Computed values

With ωB97M-V//ωB97X-D3(BJ), we obtain for gaseous IrOBr3 (name: tribromooxoiridium) a proportion of Br 4p character in the extra electron's orbital in the optimised anion structure of 27 %, a proportion of O 2p character in the extra electron's orbital in the optimised anion structure of 23 % and an excess-electron orbital RMS radius (optimised anion) of 1.8 Å.